{"formula": "Hf2VIn", "sg": "P4/mmm", "xc": "HSE06", "electronic DOS in a window of about ±0.4 eV centered on the Fermi energy [states/eV per atom]": 0.743}
{"formula": "Ba2CaYTe4 (barium calcium yttrium telluride)", "sg": "P2/m, #10", "case": "V(Te)^{0} (next to 3 Ba, 2 Ca and 1 Y), 32-atom cell, from the pure elements", "xc": "AM05", "remark": "doubtful: it includes the strain energy of another functional's geometry", "ΔEf [eV]": 4.58}